Compound  Symmetry  Functional  Remark  Result
La2BiAlO6  P4/mmm, #123  MACE-MPA-0 (machine-learned potential)  without LO-TO splitting  highest-frequency Γ mode without LO–TO splitting 761 cm⁻¹
BaSrGa4Te8  C2, #5  PET-OMat-S (machine-learned potential)  -  average volume per atom 35.2 A^3/atom